First-principles data

r2SCAN on r2SCAN+rVV10 geometries gives a vacuum-separated Hf0.5Zr0.5O2 (100) slab containing 6 cation planes and constructed from the non-centrosymmetric orthorhombic structure (space group Pca2_1) (polarization along c, layer-ordered Hf/Zr, 1×2 surface cell, clean faces, 2 Ga on Hf sites and 1 O vacancy per 51 Å², dopants in the second cation layer on the side whose vacuum level was lower in the undoped film) (remark: not checked against measurements; the doped film is only metastable) a Ga solution energy with β-Ga2O3 as the Ga source and monoclinic HfO2 as the sink of 0.501 eV per Ga and a doping-induced shift in the vacuum-level offset (high-E_vac side minus low-E_vac side, as assigned before doping) of -0.05 eV.